Si(111) with hydrogen termination, reaction GeH3SiH3(g) + H* → SiH3* + GeH4(g) (exchange with a surface group; the molecule's Si atom gives one of its own H atoms to the leaving group, and takes the surface's) at a surface Si atom, calculated in a cell of 1.15 square nanometers
functional: RPBE//r²SCAN+rVV10
remark: not checked against measurements
pre-reaction adsorption energy (negative = energetically favorable): 0.13 eV
reaction energy with reactants and products at infinite separation: 0.05 eV
pre-desorption reaction energy E_rxn (vs. separated reactants): 0.16 eV
desorption energy of the gas-phase product: -0.11 eV